Computed values

r²SCAN predicts that boron interstitial migration in dinickel silicide (Ni₂Si) (Pnma) (highest TS for 2D diffusion in the (100) plane, B coordination: 4 Ni + 2 Si) has a d_min(B-Ni) of 1.82 angstrom, a d_min(B-Si) of 2.06 angstrom, a separation of the boron atom from the closest ideal B-neighboring nickel lattice site of 1.32 angstrom and a jump length of B of 2.24 angstrom.